Computed values

monoclinic WGe3O8 in C2 | DFT (PBE) | effective mass of electrons 0.74 m_e
orthorhombic Sr2ScNbO6 in Amm2, biaxially strained by +1.5% in the (010) plane | WC | mean atomic volume 14 A^3/atom
monoclinic Li2Ag3F6 in C2/m | DFT (PBEsol) | enthalpy of formation -1.7 eV atom⁻¹
cubic NaBiHfTiO6 in F-43m | DFT (PBEsol) | enthalpy of formation -2.4 eV atom⁻¹
monoclinic ScGa3O6 in Cm, biaxially strained by +3% in the (001) plane | DFT (r2SCAN) | effective mass of electrons 0.31 m_e
InSbNAs in R3m | DFT (PBEsol) | mean atomic volume 24 A^3/atom
rock-salt PbSe, -3% strain along the [111] axis, no transverse cell relaxation | HSE06@PBE | calculated Eg 0.4 eV [measured: unstrained PbSe (cubic, Fm-3m): band gap = 0.27 eV (300 K)]
Zn2SeTe in Pmc21, Pm order with 67% unlike pairs | PBE+U (remark: doubtful: it includes the strain energy of another functional's geometry) | relative energy E_rel (reference: P3m1 ordering) -11.91 meV per atom
cubic BaSrNb2O6 in Fm-3m | DFT (PBE) | mean atomic volume 14 A^3/atom
V2WMoSi8 in Cmm2 | DFT (LDA) | enthalpy of formation -0.5 eV atom⁻¹
tetragonal Mn6SnGeC2 in P4/mmm, +3% [001] uniaxial strain | SevenNet-0 (machine-learned potential) | total energy per atom referenced to zero strain 6.185 meV per atom | uniaxial stress (+ tensile, − compressive) 5.703 GPa
ZrSiTe in P4/nmm, -3% uniaxial strain along [110] | PET-OMAD-S+D3(BJ) (machine-learned potential) | lowest optical phonon frequency at Γ (imaginary shown as negative) 93.89 cm-1